{"compound": "Co/Si-terminated CoSi(100) with adsorbed CH₃N(CH₂)CH₂CHN(CH₂)CH₃", "method": "optB88-vdW//rev-vdW-DF2", "remark": "the same calculation in rev-vdW-DF2 missed its lab check", "formation energy referenced to gas-phase CH₄, NH₃ and H₂ [eV]": 5.20}
{"compound": "interstitial N₂ molecule in 5:1:3 amorphous In-Ga-Zn oxide (ratio In:Ga:Zn)", "system": "site next to a void, relaxing at q = 0 to an N₂ molecule with one N–Zn bond of 2.24 Å and no metal bond on the other N, Fermi level at the CBM, referenced to gas-phase N₂", "method": "HISS", "remark": "a learned potential made the glass; not checked against measurements; without dispersion; one site in one model", "defect formation energy E^f[X^q] for q = 0 [eV]": 1.77}
{"compound": "defect of charge +2 consisting of holes self-trapped as a peroxide in amorphous InGaZnO₄ obtained by cooling at 270 kelvin per picosecond", "system": "average of sites at the valence band top, E_F set to the conduction band minimum, perfect film as the energy zero", "method": "DFT-HSE06", "remark": "a learned potential made the glass; not checked against measurements, and a related check on crystals missed", "defect formation energy E^f[X^q] for q = +2 [eV]": 3.54}
{"compound": "CH₃CC adsorbed on the N-terminated (101̄1) surface of ε-TaN", "method": "optB88-vdW//rev-vdW-DF2", "remark": "the same calculation in rev-vdW-DF2 missed its lab check", "ΔE_form (ref. CH₄(g) and H₂(g)) [eV]": 2.24}
{"compound": "CHCC(C)CHCHC adsorbed on the Ir(211) surface", "method": "rev-vdW-DF2", "remark": "this method missed its lab check", "ΔE_form (ref. CH₄(g) and H₂(g)) [eV]": 7.13}
{"compound": "Mo(CH₂CHCHCH₂)₂(CH₂CHCCH₂) adsorbed on the Mo(110) surface", "method": "rev-vdW-DF2", "remark": "this method missed its lab check", "formation energy, ΔE_form, using solid Mo, CH₄ gas and H₂ gas as references [eV]": 7.81}
{"compound": "CH₃N(C)CH₂ adsorbed on the W(110) surface", "method": "RPBE//rev-vdW-DF2", "remark": "the same calculation in rev-vdW-DF2 missed its lab check", "formation energy referenced to gas-phase CH₄, NH₃ and H₂ [eV]": 3.49}
{"compound": "molecular N₂ at an interstitial site in a-Ga₂O₃", "system": "at a void-edge site hosting molecular N₂ at q = 0, neither N coordinated to a metal, E_F = E_C, N₂ gas reference", "method": "DFT-HSE06", "remark": "a learned potential made the glass; not checked against measurements; without dispersion; one site in one model", "defect formation energy E^f[X^q] for q = 0 [eV]": 0.78}
{"compound": "substitutional nitrogen impurity (N_O) in an amorphous oxide of In and Zn in the atomic ratio 1:2", "system": "host O site with Zn/In/Zn/In neighbours originally at 2.00/2.08/2.09/2.09 Å, E_F at CB minimum, w.r.t. ½N₂ and ½O₂", "method": "HSE06 (relaxed in HSE06)", "remark": "a learned potential made the glass; not checked against measurements, and a related check on crystals missed; one site in one model; may include the glass's own relaxation; includes a lasting rearrangement of the glass", "defect formation energy E^f[X^q] for q = 0 [eV]": 4.65}
{"compound": "cyclo[C(CHC)CHCHCHCH] adsorbed on Rh(111) precovered with 4.0 CO per nm²", "system": "supercell area of 1.01 nm²", "method": "rev-vdW-DF2", "remark": "this method missed its lab check on clean surfaces", "ΔE_form (ref. CH₄(g) and H₂(g)) [eV]": 5.86, "coverage-induced change in adsorption energy from the clean surface (positive if weaker) [eV]": -0.19}
{"compound": "AlH(acetylacetonato) adsorbate on Al/Sc-terminated Al₃Sc(111)", "system": "acac: acetylacetonate", "method": "optB88-vdW//rev-vdW-DF2", "remark": "the same calculation in rev-vdW-DF2 missed its lab check", "formation energy ΔE_f with respect to solid aluminum and gaseous CH₄, H₂O and H₂ [eV]": 2.29}
{"compound": "hole-induced peroxide defect (self-trapped holes, net charge +2) in amorphous In-Ga-Zn oxide of atomic ratio In:Ga:Zn = 4:1:1", "system": "localized within a few Å of an O site at the valence band maximum, originally coordinated by two Zn (1.91, 1.91 Å) and one In (2.12 Å), Fermi level at the CBM, referenced to the pristine film", "method": "DFT-r2SCAN", "remark": "a learned potential made the glass; not checked against measurements, and a related check on crystals missed; one site in one model", "defect formation energy E^f[X^q] for q = +2 [eV]": 2.22}
{"compound": "N on O's site in amorphous In-Zn oxide (In:Zn = 2:1)", "system": "at an O site originally bonded to In at 2.09 Å, In at 2.22 Å, In at 2.25 Å, Zn at 2.47 Å, Fermi level at the conduction band minimum, against ½N2 and ½O2", "method": "DFT-HSE06", "remark": "a learned potential made the glass; not checked against measurements, and a related check on crystals missed; a single hole may be bound too weakly; one site in one model", "defect formation energy E^f[X^q] for q = 0 [eV]": 4.71}
{"compound": "single Si vacancy in the near-interface region of HfO₂ on (001)-oriented Si", "system": "8.5 Å into the Si from interface 1, the upper (001) face of Si against HfO2, at a site bonded to 4 Si, Fermi level at the VBM of Si, against Si", "method": "HISS", "remark": "one site in one model; the defect moves or rebonds away from this site; not converged with the cell's size; not checked against measurements", "E^f (q = -1) [eV]": 5.61}
{"compound": "interstitial H near the interface of SiO2 on Si(001) under 1.5% biaxial compression", "system": "5.7 Å into the amorphous SiO2 from interface 1, bonded to 1 O at charge +1, bonded to 1 Si at charge -1, Fermi level at the VBM of Si, against H2 molecules", "method": "DFT-HSE06", "remark": "one site in one model; not checked against measurements", "E^f (q = +1) [eV]": 0.89, "E^f (q = 0) [eV]": 2.47, "E^f (q = -1) [eV]": 2.72}
{"compound": "interstitial F in amorphous In-Ga-Zn oxide (In:Ga:Zn = 1:3:6)", "system": "at a site where it rests at charge -1 as a fluoride ion, with F bonded to Zn at 2.11 Å, In at 2.15 Å, Zn at 2.35 Å, Fermi level at the conduction band minimum, against ½F2", "method": "HSE06 (relaxed in HSE06)", "remark": "a learned potential made the glass; not checked against measurements; one site in one model", "defect formation energy E^f[X^q] for q = -1 [eV]": -3.72}